Simulation summary

Formula, Symmetry, System, Theory, Remark, Result
D023 Pd3In, -, started as I4/mmm (form 1), r²SCAN, doubtful, electronic DOS in a window of about ±0.2 eV centered on the Fermi energy 0.270 states/eV per atom
trigonal S2 Se2 Sn1 V1, P3m1, -0.8% biaxial strain in the (0001) plane, LDA, -, electronic DOS in a window of about ±0.2 eV centered on the Fermi energy 0.356 states/eV per atom; spin polarisation near the Fermi level 81.38 %; largest atomic spin magnetic moment 1.381 μB
tetragonal Ni2 O1 S1, P4/mmm, -, GGA-PBEsol, doubtful, electronic DOS in a window of about ±0.2 eV centered on the Fermi energy 0.811 states/eV per atom; mean Fermi speed 4.752 10⁵ m/s
alpha-Sn, -, -, WC+SOC, -, electronic DOS in a window of about ±0.2 eV centered on the Fermi energy 0.073 states/eV per atom